[r²SCAN] ZrRh2 (Pnma, No. 62), (100) facet, film 5.5 angstroms in thickness: density of states within about 0.2 eV of the Fermi level = 0.779 states/eV per atom
[GGA-PBEsol] La2ScPt3Si4 (P-4m2, No. 115), neutral Sc-on-Pt antisite (4-fold site), supercell size: 30 atoms, reference: pure elements: formation energy = 1.79 eV
[GGA-PBEsol] ScNi3B2 (Imma, No. 74): density of states within about 0.4 eV of the Fermi level = 0.551 states/eV per atom
[vdW-DF3-opt2] IrRhAl4 (C2/m, No. 12) (remark: doubtful: it includes the strain energy of another functional's geometry): formation energy = -0.74 eV per atom